Computed values

| Formula | Symmetry | System | Method | Result |
|---|---|---|---|---|
| CdMg4O5 | I-4m2 | +1.6% biaxial strain in the (001) plane | BLYP | calculated band gap 2.03 eV |
| 2H delafossite CuGaO2 | - | - | vdW-DF2 | elastic constant C33 362.0 GPa; elastic constant C44 24.01 GPa; Poisson's ratio (Hill average) 0.324; longitudinal speed of sound in a polycrystal 5.716 km/s; transverse speed of sound in a polycrystal 2.917 km/s; elastic Debye temperature 420.4 K |